| formula | case | method | remark | shortest bond from adsorbate Ga to surface O [Å] | largest change in Ga-C bond length on adsorption [Å] |
|---|---|---|---|---|---|
| GaEt3 adsorbed on hydroxylated monoclinic HfO2(-111), with 2.3 terminal OH, 2.3 bridging OH and 2.3 H2O per nm² | coverage 0.76 per nm², intact | r²SCAN+rVV10 | a bond of the surface opens | 2.04 | 0.044 |